Compound, System, Functional, Remark, Energy of reaction per attached molecule starting from the unfunctionalised substrate and the gas (negative if downhill) [eV], "Areal reaction energy ΔE/A (uncoated surface and gas as reference, ΔE < 0 favorable) [eV/nm²]", Bare-surface work function Φ0 [eV]
pristine RuAl(110), "ordered monolayer of the thiol C6H5F9S (R-SH → RS* + ½ H2, R = 1H,1H,2H,2H-perfluorohexyl), 3.19 molecules per nm², 2 per cell", rev-vdW-DF2, not checked against measurements; r2SCAN+rVV10's magnetism here may be an artefact, -2.65, -8.5, 4.96